DFT results

At the PBEsol level, Al4Pd5Pt7 (space group Amm2) (remark: doubtful) shows an optical extinction coefficient at a wavelength of 589 nm of 3.901 and an index of refraction n for 193 nm light of 1.726.
According to HSE06, NiAuSn3 (space group P21/c) (remark: doubtful: it includes the strain energy of another functional's geometry) has an E_form of -0.09 eV atom⁻¹.